Calculated properties

| Crystal | Case | Theory | Remark | Result |
|---|---|---|---|---|
| F dopant at the O site of amorphous In-Ga-O with cation ratio In:Ga = 1:1 | site: O, original bonds: O–Ga 1.90 Å, O–Ga 1.92 Å, O–In 2.24 Å | DD-PBE0 | a learned potential made the glass; not checked against measurements; one site in one model; may include the glass's own relaxation | (-1/+1) thermodynamic transition level below the conduction band edge -0.28 eV |
| O-site Cl dopant in a-InGaZnO4 | oxygen position formerly bound to one gallium (1.82 Å) and two indium atoms (2.10, 2.11 Å) | HSE06 | a learned potential made the glass; not checked against measurements; one site in one model | (-1/+1) thermodynamic transition level below the conduction band edge -0.77 eV |
| a-InGaZnO (In:Ga:Zn = 1:1:2) with one O atom replaced by N | O site with Ga–O = 1.90 Å, Zn–O = 2.08, 2.25 Å and In–O = 2.09 Å before defect formation | HSE06 | a learned potential made the glass; not checked against measurements, and a related check on crystals missed; the RPA puts such levels lower in energy; one site in one model | (-1/+1) thermodynamic transition level below the conduction band edge 1.50 eV |
| an adatom of Sc on free-standing monolayer h-BN | - | rev-vdW-DF2 | the conduction band edge is a weakly bound state; such values missed their lab check | (+1/+2) thermodynamic transition level below the conduction band edge 5.82 eV; (0/+1) thermodynamic transition level below the conduction band edge 2.66 eV |
| interstitial H in amorphous In-Ga oxide (In:Ga = 1:2) | mean over samples | r²SCAN | a learned potential made the glass; not checked against measurements; the RPA puts such levels lower in energy | Ec − E(+1/-1) between the ground-state sites of the two charge states (q = -1: hydride only) -0.88 eV; E_CBM − ε(+1/-1), each charge state in its own ground-state site -0.62 eV |
| O at an interstitial site in amorphous In-Zn oxide (In:Zn = 5:1 at. ratio) | at a site where it rests at charge 0 as a peroxide ion, with O bonded to Zn at 1.98 Å, Zn at 2.05 Å, In at 2.22 Å, and O bonded to Zn at 2.01 Å, In at 2.42 Å, In at 2.44 Å | DD-PBE0 | a learned potential made the glass; not checked against measurements, and a related check on crystals missed; one site in one model; includes a lasting rearrangement of the glass | (-2/0) thermodynamic transition level below the conduction band edge 0.68 eV; (-2/0) thermodynamic transition level above the valence band edge 1.86 eV |
| N dopant at the O site of amorphous In-Zn-O with cation ratio In:Zn = 1:2 | O site, first shell in the undefected cell: 2 Zn at 1.95, 2.03 Å + 2 In at 2.12, 2.51 Å | DD-PBE0 | a learned potential made the glass; not checked against measurements, and a related check on crystals missed; a single hole may be bound too weakly; one site in one model | (-1/0) thermodynamic transition level below the conduction band edge 0.70 eV; (-1/0) thermodynamic transition level above the valence band edge 2.21 eV |
| O at an interstitial site in amorphous Ga-Zn oxide (Ga:Zn = 5:1 at. ratio) | at a site where it rests at charge 0 as a peroxide ion, with O bonded to Ga at 1.82 Å, and O bonded to Zn at 1.92 Å, Ga at 1.92 Å | HISS | a learned potential made the glass; not checked against measurements, and a related check on crystals missed; one site in one model | (-2/0) thermodynamic transition level below the conduction band edge 2.09 eV; (-2/0) thermodynamic transition level above the valence band edge 2.35 eV |
| N dopant at the O site of amorphous In-Zn-O with cation ratio In:Zn = 2:1 | oxygen position formerly bound to one zinc (1.90 Å) and two indium atoms (2.05, 2.08 Å) | HISS | a learned potential made the glass; not checked against measurements, and a related check on crystals missed; a single hole may be bound too weakly; one site in one model; includes a lasting rearrangement of the glass | (-1/0) thermodynamic transition level below the conduction band edge 0.79 eV; (-1/0) thermodynamic transition level above the valence band edge 2.04 eV |
| N dopant at the O site of amorphous In-Ga-O with cation ratio In:Ga = 3:1 | mean across sites | HISS | a learned potential made the glass; not checked against measurements, and a related check on crystals missed | (-1/+1) thermodynamic transition level below the conduction band edge 0.88 eV; (-1/+1) thermodynamic transition level above the valence band edge 2.33 eV |
| interstitial H in amorphous In2O3 | mean over samples | r²SCAN | a learned potential made the glass; not checked against measurements; the RPA puts such levels lower in energy; some of its traps are shallow in r2SCAN, and may ionise in a larger cell | E_CBM − ε(+1/-1), each charge state in its own ground-state site -1.12 eV |